Calculated properties

Mn4Si7 (space group P-4c2), +1.6% uniaxial strain along [001] / hybrid DFT (HSE06) / calculated E_gap 1.43 eV; vs lab value: unstrained Mn4Si7 (P-4c2): band gap = 0.6 eV (from intrinsic conduction above 500 C, compositions MnSi1.73 to MnSi1.75)